Calculated properties

Compound & Symmetry & Case & Method & Remark & Result \\
\hline
monoclinic lanthanum palladium thorium telluride (La$_4$Pd$_2$ThTe$_8$) & P2 & - & hybrid DFT (HSE06) & - & calculated minimum vertical gap between the valence and conduction bands 1.47 eV \\
cubic lead sulfide (PbS$_2$) & Pa$\bar{3}$ & - & rev-vdW-DF2 & - & magnetic moment 0.0 μ_B/atom \\
orthorhombic barium platinum titanium oxide (Ba$_7$PtTi$_{32}$O$_{72}$) & Amm2 & - & DFT (r2SCAN) & - & volumetric mass density 4.58 g/cm3; E$_{compound}$ − E$_{competing}$ phases 17 meV per atom; cohesion energy 6.64 eV/atom \\
tetragonal magnesium zinc beryllium telluride (Mg$_2$ZnBeTe$_4$) & I$\bar{4}$ & - & r2SCAN+rVV10 & - & volume 29 Å^3/atom \\
Fr2PbO2 & P-1 & F on O's site & r2SCAN, against HSE06's band edges & - & dopant donor ionization energy E$_C$ − E$_D$ 0.98 eV; depth ΔE of the deepest defect level from the closer of E$_c$ and E$_v$ 0.98 eV \\
Hg3Cd2Be5Te10 & Pna21 & - & r2SCAN+rVV10 & - & shear modulus of elasticity 24 GPa; elastic modulus (E) 63 GPa \\
AgInS2 & P-4m2 & (001) surface & r2SCAN+rVV10 & - & specific surface energy 0.4 J/m² \\
FeSi & Pnma & - & DFT (r2SCAN) & - & volume 12 Å^3/atom \\
LiAlSiTe4 & I-4 & - & the study of doping limits (r2SCAN+rVV10, against HSE06's band edges) & - & p-type Fermi-level pinning energy above the valence-band maximum 0.58 eV; n-type dopability limit below the conduction-band minimum (CBM) 0.57 eV; min(n-type doping limit below CBM, p-type doping limit above VBM) 0.57 eV \\
cubic La$_3$PrSi$_4$O$_5$N$_6$ & P2$_1$3 & - & DFT (r2SCAN) & 4f moments left out & magnetic moment 0.0 μ_B/atom \\
orthorhombic thorium tantalum nitride (ThTaN$_3$) & Cmcm & (131) face & DFT (r2SCAN) & - & specific surface energy 1.3 J/m² \\
cubic lanthanum gallium nitride (La$_3$GaN) & Pm$\bar{3}$m & (100) face & DFT (r2SCAN) & - & specific surface energy 0.8 J/m² \\
monoclinic lanthanum cobalt hafnium oxide (La$_2$CoHfO$_6$) & P2$_1$/c & - & HSE06, on the structure from r2SCAN+U & - & optical permittivity ε$_{opt}$ 4.36 \\
MgVRh2 & Fm-3m & - & DFT (r2SCAN) & - & max. atomic moment 1.16 μB; magnetisation μ$_{0M}$ 0.00 T; Fermi-level spin polarization magnitude 0.00 %; energy of the lowest non-ferromagnetic order relative to the ferromagnetic state -6 meV per magnetic atom \\
Na2SbOF5 & Pmn21 & - & r2SCAN+rVV10 & - & heat of formation -2.6 eV/atom \\
monoclinic Ba$_5$PS$_3$ & P2/m & - & r2SCAN+rVV10 & - & E$_{exfol}$ 38.6 meV/Å^2; E$_{exf}$ (no vdW term) 31.7 meV/Å^2 \\
monoclinic Li$_3$Mg$_2$Cr$_3$Si$_4$O$_{16}$ & C2/m & - & r2SCAN+U & the magnetic order is undecided & magnetic moment 0.1 μ_B/atom \\
orthorhombic GdSc$_{22}$CrTe$_{12}$Se$_{24}$ & Pmm2 & - & r2SCAN+rVV10 & the magnetic order is undecided & magnetic moment 0.1 μ_B/atom \\
HfPd2Pt6 & P63/mcm & - & DFT (r2SCAN) & - & heat of formation -0.5 eV/atom \\
tetragonal Ti$_3$Ge$_2$Si$_2$Se & I$\bar{4}$m2 & - & DFT (r2SCAN) & - & magnetic moment 0.0 μ_B/atom \\
tetragonal barium strontium beryllium nitride (BaSrBe$_4$N$_4$) & P4/nbm & - & r2SCAN+rVV10 & - & magnetic moment 0.0 μ_B/atom \\
monoclinic calcium lead cadmium sulfide (Ca$_3$PbCdS$_5$) & Cm & - & r2SCAN, without spin-orbit coupling, over all directions & - & conduction-band effective mass 1.59 m_0 \\
monoclinic bismuth vanadium molybdenum oxide (BiVMoO$_7$) & P2$_1$ & - & r2SCAN+rVV10 & - & calculated E$_g$ 1.6 eV \\
rhombohedral yttrium uranium molybdenum oxide (Y$_{24}$UMo$_3$O$_{48}$) & R$\bar{3}$ & - & DFT (r2SCAN) & - & calculated E$_g$ 2.1 eV \\